Computed values

Compound & Symmetry & Case & Functional & Remark & Result & experiment \\
\hline
LuCoMnSi2 & I-4m2 & (100) surface, 5.8 Å film & PBE & - & surface energy γ 2.06 J/m^2 & - \\
Rh & Fm-3m & (311) surface, 3.4 Å film & PBEsol & - & average nearest-neighbour interatomic distance 2.545 Å; film thickness t from the outermost nuclear positions 2.070 Å; shortest nearest-neighbor distance 2.527 Å & - \\
Si2CGe & R3m & carbon-site arsenic (As_C) (site 2 of 2), substitution level 1/8 & PBEsol & doubtful & c 35.43 Å & - \\
InSn & C2/m & (010) slab, 6.6 Å thick & PBEsol & - & electron work function 4.02 eV & - \\
HfGeO4 & Cmmm & neutral interstitial hydrogen (H_i), 24-atom cell, chemical potentials of the pure elements & LDA & doubtful: it includes the strain energy of another functional's geometry & E_form 0.26 eV & - \\
Sb2BiBrI2 & P21 & - & r²SCAN & doubtful: it relaxed to a cell whose proportions differ from the given one's by over 8% & calculated minimum vertical band gap 0.453 eV & - \\
ordered In0.5Ga0.5Se & P3m1 & sheet, 2-layer-thick film & PET-OMat-S+D3(BJ) (machine-learned potential) & - & cleavage energy 0.31 J/m^2 & - \\
orthorhombic ZnSb & Pbca & (010) slab, 11.7 Å thick & LDA & - & surface energy γ 0.60 J/m^2 & - \\
MgPb & C2/m & (100) surface, 21.9 Å film & PBEsol & - & electron work function 3.79 eV & - \\
MgO & Fm-3m & (001) slab, 12.6 Å thick & PW91 & - & ionization potential (IP) 5.28 eV & MgO (Fm-3m): ionisation energy = 6.7 eV (MIES) \\
InCu7O4 & P2/m & neutral oxygen vacancy (V_O) (3-fold site), 24-atom cell, chemical potentials of the pure elements & MACE-MPA-0 (machine-learned potential) & - & E_form 2.18 eV & - \\
NaMnP & P4/nmm & - & PBE & - & magnetic moment per atom 0.46 μB per atom & - \\